Simulation summary

* α-Al2O3 (R-3c), interstitial Mo, net spin 1 μB at charge +1 and 0 μB at charge 0: DD-r2SCAN mass-weighted displacement ΔQ between charge states +1 and 0 1.00 amu^½ Å, max. atomic displacement, +1/0 0.07 Å
* diamond cubic Si (Fd-3m), Au on Si's site next to Ge on Si's site, net spin 2 μB at charge +1 and 3 μB at charge 0: DFT-HSE06 (remark: the spin is unsure) mass-weighted displacement ΔQ between charge states +1 and 0 1.44 amu^½ Å, max. atomic displacement, +1/0 0.06 Å
* HZO (HfZrO₄) (Pc), N-on-O substitution (N_O), on the O site with 2 Hf + 2 Zr neighbours at a mean 2.19 Å, net spin 1 μB at charge 0 and 0 μB at charge -1, in a metastable form at charge 0: DFT-r2SCAN (remark: one charge is never the lowest (negative U)) mass-weighted displacement ΔQ between charge states 0 and -1 2.86 amu^½ Å, max. atomic displacement, 0/-1 0.12 Å
* 4H-silicon carbide (P6₃mc), S–N defect pair (S_C–Nᵢ), on the hexagonal site of C, net spin 1 μB at charge 0 and 0 μB at charge -1, in a metastable form at charge 0: HISS (remark: one charge is never the lowest (negative U)) mass-weighted displacement ΔQ between charge states 0 and -1 1.21 amu^½ Å, max. atomic displacement, 0/-1 0.10 Å
* β-silicon nitride, Al–Si defect pair (Al_Si–Si_N), on the N site with 3 Si neighbours at a mean 1.73 Å, net spin 0 μB at charge +2 and 1 μB at charge +1: DD-r2SCAN (remark: it has rearranged away from the named sites; one charge is never the lowest (negative U)) mass-weighted displacement ΔQ between charge states +2 and +1 4.47 amu^½ Å, max. atomic displacement, +2/+1 0.55 Å
* monoclinic zirconium dioxide (P2₁/c), Nb-on-Zr substitution (Nb_Zr), net spin 1 μB at charge 0 and 2 μB at charge -1: HISS mass-weighted displacement ΔQ between charge states 0 and -1 1.36 amu^½ Å, max. atomic displacement, 0/-1 0.12 Å
* rhombohedral LaAlO3 (R-3c), Sr on La's site, net spin 2 μB at charge +1 and 1 μB at charge 0: DD-r2SCAN mass-weighted displacement ΔQ between charge states +1 and 0 2.61 amu^½ Å, max. atomic displacement, +1/0 0.10 Å
* anatase titania (I4₁/amd), Fe-on-Ti substitution (Fe_Ti), net spin 3 μB at charge +1 and 4 μB at charge 0: HISS (remark: the same atoms are lower as another defect) mass-weighted displacement ΔQ between charge states +1 and 0 1.48 amu^½ Å, max. atomic displacement, +1/0 0.12 Å
* N vacancy near the heterointerface of Al₀.₅Ga₀.₅N grown pseudomorphically on GaN(0001), 0.9 Å into the GaN from interface 2, the N face, (000-1), of GaN against Al0.5Ga0.5N, at a site bonded to 1 Al + 3 Ga: DFT-HSE06 (remark: one site in one model; this method missed its lab check; includes rebonding) mass-weighted displacement ΔQ between charge states +3 and +1 7.4 amu^½ Å